Computed values

Cd<sub>2</sub>STe (space group Pmc2<sub>1</sub>) by r²SCAN+D3(BJ) -> computed smallest direct gap 1.134 eV